- trigonal Co<sub>2</sub>Pt<sub>7</sub> (space group P-31m, #162): DFT-PBEsol average volume per atom 14.2 Å³ per atom
- tetragonal FePt<sub>2</sub>Cd (space group P4/mmm, #123): N12 average volume per atom 15.2 Å³ per atom